Computed values

Task: estimate the r2SCAN+rVV10 result for HfO2 in the antipolar Pbca structure with a cation-site Ce doping level of 25% (no applied stress, one SQS realization with cell contents Hf24Ce8O64).
Answer: effective coordination number of Ce 6.8, mean bond length of Ce 2.273 Å, effective coordination number of Hf 6.8, mean bond length of Hf 2.143 Å, effective coordination number of O 3.4 and mean bond length of O 2.166 Å

Task: estimate the r2SCAN+rVV10 result for a Cl atom (in AlCl2; bonded to Al, and to Zr of the surface) of reacted AlCl3 (split into AlCl2 (on O and Zr) and Cl (on Zr)) on bare (-111) surface of monoclinic ZrO2 (θ = 0.75 nm⁻²) (remark: other products may be lower).
Answer: bond length Cl-Al 2.24 Å, bond length Cl-Zr (to the surface) 2.72 Å and height above the adsorbate-free surface's top heavy atom 1.3 Å

Q: What does r2SCAN give for rhodium at a substitutional site (Rh(Si)) in diamond cubic Si (lowest-energy configuration for each charge state)?
A: The relaxation volume (charge +1, Fermi level at the valence band top) is -3.1 Å³, the relaxation volume (charge +1, Fermi level at the conduction band bottom) is -5.9 Å³, the slope of the formation energy with tensile biaxial strain in the (001) plane (charge +1, Fermi level at the valence band top) is 24 meV/% and the slope of the formation energy with tensile strain under uniaxial stress along [110] (charge +1, Fermi level at the valence band top) is 11 meV/%.

Task: estimate the B3LYP-D4/C-PCM result for the second transition state in the aqueous cleavage of the In-O bond of In(OH)2(H2O)-OSn(OH)3 (a cluster model of an oxide of In, Ga, Zn or Sn, such as IGZO or ITO) by HCl (3 further explicit waters, etchant at 1 mol/L, its parts already together, a path on which the metal first binds the new group; at this point: In-O breaks).
Answer: In-O distance (bond to the leaving group) 3.023 Å and magnitude of the imaginary frequency 84 cm-1

Q: What does r2SCAN+rVV10 give for the reaction Mo(NMe2)4 → C8H23MoN4* + H* (by C-H scission; Mo(NMe2)4 = tetrakis(dimethylamido)molybdenum) at a full inhibitor layer of acetylacetone (enol) (bound by Hacac → C5H7O2* + ½ H2; 3.3 per nm²) on Mo(110) (clean surface) (A = 1.54 nm² per cell) (remark: not checked against measurements; an unconfirmed saddle)?
A: The transition-state energy (relative to the separated reactants) is 1.56 eV, the activation barrier (from the adsorbed state) is 2.28 eV and the shift of the transition-state energy by the inhibitor (inhibited less uninhibited surface, each at its best site) is 5.50 eV.

Task: estimate the r2SCAN on r2SCAN+rVV10 geometries result for a free-standing (101) film of 6 cation layers cut from tetragonal (P42/nmc) HfO2 (indexed on a 3.6 × 3.6 × 5.2 Å cell, bare, doped with 1 Ti for Hf per 45 Å² cell, dopants in the middle layers) (remark: not checked against measurements).
Answer: solution energy (taking up rutile TiO2 and giving off monoclinic HfO2) 0.182 eV per Ti and magnitude of the change on doping in the vacuum-level step 0.01 eV

Task: estimate the transition-state theory on rev-vdW-DF2//r2SCAN+rVV10 result for the reaction O-H* + Hf(NMe2)4 → O-Hf(NMe2)3* + HNMe2 (Hf(NMe2)4 = tetrakis(dimethylamido)hafnium) at a full inhibitor layer of benzotriazole (bound by benzotriazole + OH* → C6H4N3* + H2O; 2.1 per nm²) on amorphous SiO2 with 4.1 OH per nm² (1.45 nm² cell, gas at 10 Pa) (remark: not checked against measurements; one patch of a glass that a learned potential made; the slab has a lower form; with estimated vibrations).
Answer: log10 of the net rate per site in s⁻¹, ignoring competing reactions (150 °C) -5.2, log10 of the net rate per site in s⁻¹, ignoring competing reactions (250 °C) -5.1 and log10 of the net rate per site in s⁻¹, ignoring competing reactions (350 °C) -5.0

Q: What does transition-state theory on r2SCAN+rVV10 give for tricarbonyl(trimethylenemethane)ruthenium adsorbed on a full inhibitor layer of 1,2,4-triazole (bound by triazole + NH2* → C2H2N3* + NH3; 3.4 per nm²) on a-Si3N4 surface bearing 4.3 NH2 groups and 4.3 NH groups per nm² (A = 1.16 nm² per cell) (remark: not checked against measurements; one patch of a glass that a learned potential made; the slab has a lower form; with estimated vibrations)?
A: The log10 of the prefactor of molecular desorption in s⁻¹ (250 °C) is 17.6.

Task: estimate the PBE0-D3(BJ) on r2SCAN+rVV10 geometries result for the reaction Si-C + HF → Si-F + H-C of one molecule with one Si-C bond in a-SiC:H with 42 at.% H (modeled as Si40C44H60) (reaction at Si having 1 Si–H and 3 Si–C bonds, cleaving a representative 1.95 Å bond to C that is 4-fold coordinated by Si at 108°, 109° and 110° to the cleaved bond) (remark: the same calculation in r2SCAN+rVV10 missed its lab check on reaction energies; the glass is a bond-switching model).
Answer: reaction energy (from the free gas and the empty glass, negative if favourable) -0.61 eV

Task: estimate the PBEsol result for monoclinic ZrO2 of space group P21/c doped with Y (3.12% of cation sites) and Ga (3.12% of cation sites), compensated by vacancies on 1.56% of O sites (no applied stress, one SQS realization with cell contents Zr30YGaO63) (remark: not checked against measurements).
Answer: shortest edge of the pseudocubic cell 5.138 Å, middle edge of the pseudocubic cell 5.203 Å and longest edge of the pseudocubic cell 5.306 Å

Q: What does LAK with a full core hole on r2SCAN geometries give for an O atom (neighbours Zn at 1.90 Å (which has 3 O), Zn at 1.96 Å (4 O), Zn at 1.97 Å (4 O), Zn at 2.00 Å (4 O); 2.68 Å from the defect) at an O vacancy (charge +2; the missing O was bonded to 1 In and 2 Zn; nearest metals In at 2.1 Å, Zn at 2.3 Å, Zn at 3.0 Å, Ga at 3.3 Å and Zn at 3.4 Å) in In-Ga-Zn oxide (amorphous, 1:3:6 metal atomic ratio) (remark: such values missed their lab check; a learned potential made the glass)?
A: The shift of the onset of the O K-edge absorption (relative to the same atom without the defect) is -0.15 eV and the shift of the centroid of the O K-edge absorption (relative to the same atom without the defect) is -0.20 eV.

Task: estimate the PBE0-D3(BJ)//ωB97X-D3(BJ) result for the dipolar dissociation (DD) channel e⁻ + AlH2I → I⁻ + [AlH2]⁺ + e⁻ (gas phase) (remark: not checked against measurements).
Answer: thermochemical threshold energy at 0 K 7.81 eV

Q: What does binary-encounter-Bethe (BEB) theory on Hartree-Fock orbitals with an ωB97M-V threshold give for gaseous TiCpF (name: (cyclopentadienyl)fluorotitanium) (remark: not checked against measurements; Hartree-Fock's electronic state may differ from DFT's)?
A: The total electron-impact ionization cross section at 8 eV is 0.141 Å², the total electron-impact ionization cross section at 10 eV is 0.507 Å², the total electron-impact ionization cross section at 12 eV is 1.33 Å², the total electron-impact ionization cross section at 15 eV is 2.49 Å², the total electron-impact ionization cross section at 20 eV is 5.31 Å² and the total electron-impact ionization cross section at 30 eV is 9.71 Å².

Q: What does r2SCAN give for glide on (10-10) with slip vector 1/3[-12-10] in Zr in P63/mmc (εxx = εyy = +2%, with x and y in the plane) (remark: not checked against measurements)?
A: The unstable stacking fault energy (relaxed only along the normal) is 318 mJ/m², the fraction of the slip at the energy's maximum (relaxed only along the normal) is 0.37 and the greatest restoring stress (relaxed only along the normal) is 4.23 GPa.

Q: What does RPBE on rescaled r2SCAN geometries give for the bound H–vacancy pair, with the vacancy on the Ni site, in Al3Ni2 in P-3m1 (remark: not checked against measurements)?
A: The log10 of the vacancies per host atom needed to trap half of the H (100 °C) is -4.9, the log10 of the vacancies per host atom needed to trap half of the H (400 °C) is -3.0 and the log10 of the vacancies per host atom needed to trap half of the H (800 °C) is -2.2.

Task: estimate the spin-polarized r2SCAN+rVV10 on geometries relaxed without spin result for a tetragonal P4mm KNbO3(001) ferroelectric capacitor with Pd(001) electrodes under short-circuit boundary conditions (16 cation planes thick, ending in NbO2 below and KO above, fcc Pd strained to fit the film, abrupt single-domain model, polarized toward the top interface) (remark: the same calculation in HSE06 missed its lab check; carriers spilled into the film in r2SCAN+rVV10, so barriers and fields reflect a pinned band edge, not the interface).
Answer: electron barrier (interface that the polarization points away from) -0.06 eV, electron barrier (interface that the polarization points toward) 0.49 eV, hole barrier (interface that the polarization points away from) 2.05 eV and hole barrier (interface that the polarization points toward) 1.50 eV